Simulation summary

Calculations on Mg3Hg3S4Te2 (P3m1) with r²SCAN yield a formation energy of -0.73 eV/atom.